Simulation summary

## cobalt monosilicide (P2_13), bound S–vacancy pair, with the vacancy on the Si site,
r2SCAN+rVV10 on rescaled r2SCAN geometries results
remark: not checked against measurements; the small cell strains the interstitial, raising its energy
log10 of the vacancies per host atom needed to trap half of the S (100 °C): -103.8
log10 of the vacancies per host atom needed to trap half of the S (400 °C): -57.6
log10 of the vacancies per host atom needed to trap half of the S (800 °C): -36.2